Calculated properties

- RhVO$_4$ (Imma): r²SCAN+U formation energy -1.75 eV per atom